Crystal  Symmetry  System  Functional  Result
4H-silicon carbide  -  carbon–gallium defect pair (C_i–Ga_Si), 4H polytype, charge +1, Cs symmetry, atom: the defect's C, with 1 C, 1 Si and 1 Ga as neighbours  r²SCAN  largest eigenvalue of the on-site force-constant matrix (all other atoms held fixed) 82.2 eV/Å²; self-force constant along the middle principal axis with the rest of the lattice frozen 14.5 eV/Å²; minimum principal value of the onsite force-constant tensor Φii (all other atoms clamped) 6.90 eV/Å²
diamond cubic silicon  Fd-3m  oxygen on a lattice site, charge 0, C2v symmetry, atom: the defect's O, with 2 Si as neighbours  r²SCAN  largest eigenvalue of the on-site force-constant matrix (all other atoms held fixed) 33.7 eV/Å²; self-force constant along the middle principal axis with the rest of the lattice frozen 5.21 eV/Å²; minimum principal value of the onsite force-constant tensor Φii (all other atoms clamped) 2.60 eV/Å²
monoclinic hafnium oxide  -  nitrogen–nitrogen defect pair (N_O–N_O), charge +1, at a 3-fold site of O, C1 symmetry, atom: the other of the defect's two N, with 1 N and 2 Hf as neighbours  r²SCAN  largest eigenvalue of the on-site force-constant matrix (all other atoms held fixed) 36.5 eV/Å²; self-force constant along the middle principal axis with the rest of the lattice frozen 17.3 eV/Å²; minimum principal value of the onsite force-constant tensor Φii (all other atoms clamped) 6.17 eV/Å²
alpha-Al2O3  R-3c  C on O's site next to interstitial H, charge 0, C1 symmetry, atom: the defect's H, with 1 C and 1 Al as neighbours  r²SCAN  largest eigenvalue of the on-site force-constant matrix (all other atoms held fixed) 34.3 eV/Å²; self-force constant along the middle principal axis with the rest of the lattice frozen 5.00 eV/Å²; minimum principal value of the onsite force-constant tensor Φii (all other atoms clamped) 1.02 eV/Å²; H − D isotopic difference in harmonic zero-point vibrational energy (ZPVE) 83 meV
alpha-quartz silica  -  carbon–carbon defect pair (C_Si–C_O), charge +1, C1 symmetry, atom: the defect's C with the longer distance to its nearest O, with 1 O, 1 C and 1 Si as neighbours  r²SCAN  largest eigenvalue of the on-site force-constant matrix (all other atoms held fixed) 47.9 eV/Å²; self-force constant along the middle principal axis with the rest of the lattice frozen 39.9 eV/Å²; minimum principal value of the onsite force-constant tensor Φii (all other atoms clamped) 9.15 eV/Å²
InGaZnO4  P2/m  Si on Ga's site next to a vacancy of Ga, Ga and Zn ordered in rows, charge -2, C1 symmetry, atom: the defect's Si, with 4 O as neighbours  r²SCAN  largest eigenvalue of the on-site force-constant matrix (all other atoms held fixed) 51.2 eV/Å²; self-force constant along the middle principal axis with the rest of the lattice frozen 38.8 eV/Å²; minimum principal value of the onsite force-constant tensor Φii (all other atoms clamped) 30.1 eV/Å²
β-Si3N4  P63/m  C on N's site, charge -1, Cs symmetry, atom: the defect's C, with 3 Si as neighbours  r²SCAN  largest eigenvalue of the on-site force-constant matrix (all other atoms held fixed) 50.7 eV/Å²; self-force constant along the middle principal axis with the rest of the lattice frozen 42.0 eV/Å²; minimum principal value of the onsite force-constant tensor Φii (all other atoms clamped) 6.65 eV/Å²
hexagonal gallium nitride  -  hydrogen–scandium defect pair (H_i–Sc_Ga), charge -1, Cs symmetry, atom: the defect's H, with 2 Ga and 1 Sc as neighbours  r²SCAN  largest eigenvalue of the on-site force-constant matrix (all other atoms held fixed) 9.81 eV/Å²; self-force constant along the middle principal axis with the rest of the lattice frozen 6.73 eV/Å²; minimum principal value of the onsite force-constant tensor Φii (all other atoms clamped) 5.10 eV/Å²; H − D isotopic difference in harmonic zero-point vibrational energy (ZPVE) 75 meV
ordered Hf0.5Zr0.5O2  Pc  hydrogen–yttrium defect pair (H_i–Y_Hf), polar orthorhombic phase, Hf and Zr in alternate (001) planes, charge -2, C1 symmetry, atom: the defect's H, with 1 Zr, 1 Hf, 5 O and 1 Y as neighbours  r²SCAN  largest eigenvalue of the on-site force-constant matrix (all other atoms held fixed) 8.05 eV/Å²; self-force constant along the middle principal axis with the rest of the lattice frozen 5.09 eV/Å²; minimum principal value of the onsite force-constant tensor Φii (all other atoms clamped) 4.37 eV/Å²; H − D isotopic difference in harmonic zero-point vibrational energy (ZPVE) 67 meV
monoclinic gallium oxide  -  nitrogen–hafnium defect pair (N_O–Hf_Ga), charge 0, at a 4-fold site of O and a 6-fold site of Ga, C1 symmetry, atom: the defect's N, with 3 Ga and 1 Hf as neighbours  r²SCAN  largest eigenvalue of the on-site force-constant matrix (all other atoms held fixed) 31.9 eV/Å²; self-force constant along the middle principal axis with the rest of the lattice frozen 19.0 eV/Å²; minimum principal value of the onsite force-constant tensor Φii (all other atoms clamped) 15.2 eV/Å²